DFT results

Holes in CsCl-type RuSi (Pm3̄m) was studied in r2SCAN + SOC (remark: The undoped crystal's own electrons and holes change the coefficient by 10 μV/K or more up to 10²⁰ per cm³ at 300 K, up to 10²¹ at 600 K and up to 10²¹ at 900 K, and the second set's often at heavier doping and lower temperature too. Those values, of which some even have their sign reversed, hang on the overlap, and on giving electrons and holes the same relaxation time. HSE06 gives these bands no gap), where its Seebeck coefficient at 300 K (doping 1e+18 per cm³) equals -10 μV/K, its Seebeck coefficient at 300 K (doping 1e+19 per cm³) equals -10 μV/K, its Seebeck coefficient at 300 K (doping 1e+20 per cm³) equals -10 μV/K and its Seebeck coefficient at 300 K (doping 1e+21 per cm³) equals 4 μV/K.
Within HSE06 + SOC, electrons as charge carriers in RbSb₂(PO₄)(SO₄)₂ (P1̄) is found to have a Seebeck coefficient at 300 K (doping 1e+18 per cm³) of -598 μV/K, a Seebeck coefficient at 300 K (doping 1e+19 per cm³) of -400 μV/K, a Seebeck coefficient at 300 K (doping 1e+20 per cm³) of -206 μV/K and a Seebeck coefficient at 300 K (doping 1e+21 per cm³) of -58 μV/K.
Within r2SCAN + SOC, holes in GeAs₂ (Pbam) (remark: The undoped crystal's own electrons and holes change the coefficient by 10 μV/K or more up to 10¹⁸ per cm³ at 900 K, and the second set's often at heavier doping and lower temperature too. Those values hang on the gap, and on giving electrons and holes the same relaxation time. r2SCAN usually makes a gap too narrow. HSE06 gives these bands a gap of 1.24 eV) is found to have a Seebeck coefficient at 300 K (doping 1e+18 per cm³) of 499 μV/K, a Seebeck coefficient at 300 K (doping 1e+19 per cm³) of 309 μV/K, a Seebeck coefficient at 300 K (doping 1e+20 per cm³) of 155 μV/K and a Seebeck coefficient at 300 K (doping 1e+21 per cm³) of 26 μV/K.
Holes in Ba2SrIn2As4 (C2/m) was studied in r2SCAN + SOC (remark: The undoped crystal's own electrons and holes change the coefficient by 10 μV/K or more up to 10¹⁸ per cm³ at 600 K and up to 10¹⁹ at 900 K, and the second set's often at heavier doping and lower temperature too. Those values, of which some even have their sign reversed, hang on the gap, and on giving electrons and holes the same relaxation time. r2SCAN usually makes a gap too narrow. HSE06 gives these bands a gap of 0.73 eV), where its Seebeck coefficient at 300 K (doping 1e+18 per cm³) equals 508 μV/K, its Seebeck coefficient at 300 K (doping 1e+19 per cm³) equals 310 μV/K, its Seebeck coefficient at 300 K (doping 1e+20 per cm³) equals 127 μV/K and its Seebeck coefficient at 300 K (doping 1e+21 per cm³) equals 45 μV/K.
Holes in La₂MgO₄ (Cmce) was studied in HSE06 + SOC, where its Seebeck coefficient at 300 K (doping 1e+18 per cm³) equals 706 μV/K, its Seebeck coefficient at 300 K (doping 1e+19 per cm³) equals 509 μV/K, its Seebeck coefficient at 300 K (doping 1e+20 per cm³) equals 319 μV/K and its Seebeck coefficient at 300 K (doping 1e+21 per cm³) equals 161 μV/K.
Holes in SrCaB₅O₉Cl·H₂O (P1) was studied in r2SCAN + SOC, where its Seebeck coefficient at 300 K (doping 1e+18 per cm³) equals 708 μV/K, its Seebeck coefficient at 300 K (doping 1e+19 per cm³) equals 510 μV/K, its Seebeck coefficient at 300 K (doping 1e+20 per cm³) equals 312 μV/K and its Seebeck coefficient at 300 K (doping 1e+21 per cm³) equals 122 μV/K.
Holes in Li₅NBr₂ (Immm) was studied in r2SCAN + SOC (remark: The holes are so heavy that they may hop rather than move in bands, which the calculation assumes), where its Seebeck coefficient at 300 K (doping 1e+18 per cm³) equals 803 μV/K, its Seebeck coefficient at 300 K (doping 1e+19 per cm³) equals 604 μV/K, its Seebeck coefficient at 300 K (doping 1e+20 per cm³) equals 406 μV/K and its Seebeck coefficient at 300 K (doping 1e+21 per cm³) equals 207 μV/K.
Within r2SCAN + SOC, holes in Ba₂BiAlO₆ (Fm3̄m) (remark: The undoped crystal's own electrons and holes change the coefficient by 10 μV/K or more up to 10¹⁸ per cm³ at 300 K, up to 10²⁰ at 600 K and up to 10²⁰ at 900 K, and the second set's often at heavier doping and lower temperature too. Those values, of which some even have their sign reversed, hang on the gap, and on giving electrons and holes the same relaxation time. r2SCAN usually makes a gap too narrow. HSE06 gives these bands a gap of 1.24 eV) is found to have a Seebeck coefficient at 300 K (doping 1e+18 per cm³) of 676 μV/K, a Seebeck coefficient at 300 K (doping 1e+19 per cm³) of 532 μV/K, a Seebeck coefficient at 300 K (doping 1e+20 per cm³) of 336 μV/K and a Seebeck coefficient at 300 K (doping 1e+21 per cm³) of 149 μV/K.
Electrons as charge carriers in ZrS₂ (R3̄m) was studied in r2SCAN + SOC (remark: The undoped crystal's own electrons and holes change the coefficient by 10 μV/K or more up to 10¹⁸ per cm³ at 900 K, and the second set's often at heavier doping and lower temperature too. Those values hang on the gap, and on giving electrons and holes the same relaxation time. r2SCAN usually makes a gap too narrow. HSE06 gives these bands a gap of 1.62 eV), where its Seebeck coefficient at 300 K (doping 1e+18 per cm³) equals -567 μV/K, its Seebeck coefficient at 300 K (doping 1e+19 per cm³) equals -370 μV/K, its Seebeck coefficient at 300 K (doping 1e+20 per cm³) equals -184 μV/K and its Seebeck coefficient at 300 K (doping 1e+21 per cm³) equals -53 μV/K.
Holes in kappa-AlF₃ was studied in HSE06 + SOC, where its Seebeck coefficient at 300 K (doping 1e+18 per cm³) equals 754 μV/K, its Seebeck coefficient at 300 K (doping 1e+19 per cm³) equals 556 μV/K, its Seebeck coefficient at 300 K (doping 1e+20 per cm³) equals 358 μV/K and its Seebeck coefficient at 300 K (doping 1e+21 per cm³) equals 164 μV/K.
Within r2SCAN + SOC, electrons as charge carriers in Ba₃Ti₃O₆(BO₃)₂ (P6̄2m) is found to have a Seebeck coefficient at 300 K (doping 1e+18 per cm³) of -546 μV/K, a Seebeck coefficient at 300 K (doping 1e+19 per cm³) of -350 μV/K, a Seebeck coefficient at 300 K (doping 1e+20 per cm³) of -172 μV/K and a Seebeck coefficient at 300 K (doping 1e+21 per cm³) of -45 μV/K.
Within HSE06 + SOC, holes in GeAs₄Se₈ (F4̄3m) is found to have a Seebeck coefficient at 300 K (doping 1e+18 per cm³) of 571 μV/K, a Seebeck coefficient at 300 K (doping 1e+19 per cm³) of 375 μV/K, a Seebeck coefficient at 300 K (doping 1e+20 per cm³) of 196 μV/K and a Seebeck coefficient at 300 K (doping 1e+21 per cm³) of 55 μV/K.